Computed values

rev-vdW-DF2 gives solid Ir(C9H15O2)3 (C9H15O2 has SMILES CCCCC(C(C)=O)=C(C)[O-]) (molecular crystal, space group P-1, 2 formula units per primitive cell, hypothetical packing copied from the Co analogue) an average length of the Ir–O bonds of 2.011 Å, a shortest intermolecular d(C···H) of 2.62 Å, a shortest intermolecular d(O···H) of 2.37 Å and a shortest intermolecular H···H distance of 2.14 Å.